With optB88-vdW, we obtain for monoclinic In4Pd5Ni (C2/m, #12) (same cell size and shape as NiAu5In4) (remark: doubtful) a density of states within about 0.2 eV of the Fermi energy of 0.446 states/eV per atom.
Calculations on cubic Mg2C (dimagnesium carbide) (Fm-3m, #225) (-2.25% equibiaxial strain in (001), other strain components zero) with TASK yield a me* of 0.25 mₑ.
Calculations on trigonal SrB2O3F2 (P31m, #157) with SevenNet-0 (machine-learned potential) yield an elastic constant C44 of 32.23 GPa, a Poisson's ratio (Voigt–Reuss–Hill average) of 0.211, an aggregate compressional wave velocity VP of 5.920 km s⁻¹, a vt (polycrystal) of 3.583 km s⁻¹ and a Debye temperature (elastic) of 541.0 K.
With hybrid DFT (HSE06), we obtain for orthorhombic Ti2CSn (Ama2, #40) (remark: doubtful: it includes the strain energy of another functional's geometry) an enthalpy of formation of 0.3 eV per atom.